Computed values

With rev-vdW-DF2, we obtain for a sheet of Fe2PCl [P4mm] (4 layers) (remark: doubtful) a mean NN distance of 2.186 Å, a separation of the outermost nuclei along the surface normal of 17.48 Å and an average interlayer distance d of 5.000 Å.
With r2SCAN, we obtain for the (0001) face of C40 CrSi2 (6.3 Å thick film) a mean NN distance of 2.401 Å, a distance between the top and bottom atomic planes of the slab of 4.293 Å and a minimum distance between any two atoms of 2.331 Å.
Calculations on the (100) surface of InAl2P3 [Cmc21] (6.0 Å film) with PBE yield a mean NN distance of 2.374 Å, a distance between the top and bottom atomic planes of the slab of 4.556 Å and a minimum distance between any two atoms of 2.315 Å.
With r2SCAN, we obtain for the (100) face of ThPt2Si2 [P4/nmm, tetragonal] (4.3 Å thick film) a mean NN distance of 2.530 Å, a distance between the top and bottom atomic planes of the slab of 2.555 Å and a minimum distance between any two atoms of 2.391 Å.